Simulation summary

compound, space group, case, method, remark, result
Sc3BSe6, "P6_3/m, #176", -, r2SCAN+rVV10, -, energy of formation -1.4 eV per atom
Na4MoSe5, P-1, -, DFT (r2SCAN), -, density 3.48 g/cm³; energy above competing phases 60 meV/atom; cohesive energy 3.20 eV/atom
Fe2CuGe, "P4/mmm, #123", -, DFT (r2SCAN), the magnetic order is undecided, largest atomic moment 2.84 μB; magnetisation 0.00 T; size of the spin polarisation at Fermi level 0.00 %; lead of parallel spins over the best other order -3 meV per magnetic atom
ZnGa2S4 (zinc gallium sulfide), "P-42m, #111", (112) surface, DFT (r2SCAN), -, surface energy 0.6 J/m²
ScZr3Cr8Al6C6, Cm, -, DFT (r2SCAN), -, energy of formation -0.4 eV per atom
TaSbAs, "C2/m, #12", -, DFT (r2SCAN), -, bulk modulus 118 GPa
Cu2PtSi, "Pmmn, #59", -, DFT (r2SCAN), -, energy of formation -0.3 eV per atom
ZnMo2O6, "P1, #1", -, DFT (r2SCAN), -, energy of formation -1.9 eV per atom
Sc2ReOs4IrB2, "P4/mbm, #127", -, DFT (r2SCAN), -, computed band gap 0.0 eV
Ni4Al6O15(BO3), "Pm, #6", -, DFT (r2SCAN), -, bulk modulus 186 GPa
Mn2Co4GeAs, "P4/mmm, #123", -, DFT (r2SCAN), -, shear modulus 97 GPa; Young's modulus 252 GPa
Tl2Au4Se3, Pmmn, -, optB86b-vdW, -, volume 25 Å³ per atom
LaRuSiO5, "C2/c, #15", -, DFT (r2SCAN), -, energy of formation -2.6 eV per atom
MgGa2SiP4, "I-42m, #121", -, DFT (r2SCAN), -, energy of formation -0.5 eV per atom
Zn4CO, "P1, #1", -, DFT (r2SCAN), -, volume 14 Å³ per atom
Fe2AlSe4, "P-3m1, #164", -, DFT (r2SCAN), -, energy of formation -0.6 eV per atom
NbV2O6, P21/c, -, r2SCAN+U, -, volume 11 Å³ per atom
Ga(CO3)F, "Pnnm, #58", -, r2SCAN+rVV10, -, energy of formation -1.9 eV per atom
Li5AgHg3Sb4, "P-4m2, #115", -, r2SCAN+rVV10, -, net moment 0.0 μB per atom
MgRu2Te5, "P2_1/c, #14", -, r2SCAN+rVV10, -, volume 24 Å³ per atom
CsNiO2, Cmce, -, DFT (r2SCAN), -, energy of formation -1.3 eV per atom
TiSnO2, "P2_1, #4", NM calculation, r2SCAN+U+rVV10, -, volume 15 Å³ per atom
CoPd5ZnS2(114), "I-4m2, #119", -, DFT (r2SCAN), -, surface energy 1.0 J/m²
LiCdBi, "F-43m, #216", -, r2SCAN+D4, -, shear modulus 14 GPa; Young's modulus 39 GPa
SrCrCoPdP3, Pnma, -, DFT (r2SCAN), -, density 5.86 g/cm³; energy above competing phases 123 meV/atom; cohesive energy 4.14 eV/atom; states at Fermi level 0.40 per eV per atom
PbY2ZrO6, "R3, #146", -, DFT (r2SCAN), -, volume 15 Å³ per atom
Sc(AsF6)F2, "P-1, #2", -, HSE06+D3, -, energy of formation -3.0 eV per atom
NbVTe3, "P3m1, #156", -, r2SCAN+rVV10, the magnetic order is undecided, largest atomic moment 2.03 μB; magnetisation 0.00 T; size of the spin polarisation at Fermi level 0.00 %; lead of parallel spins over the best other order -1.8 meV per magnetic atom
Mn5Ni5Ga2, "Amm2, #38", -, DFT (r2SCAN), the magnetic order is undecided, largest atomic moment 4.02 μB; magnetisation 0.32 T; size of the spin polarisation at Fermi level 8 %; lead of parallel spins over the best other order -40 meV per magnetic atom
Fe4Si7, P-4c2, -, DFT (r2SCAN), -, volume 12 Å³ per atom
In2C, "P-3m1, #164", -, DFT (r2SCAN), -, computed band gap 0.0 eV
B2 FeCo(211), -, -, DFT (r2SCAN), -, surface energy 2.9 J/m²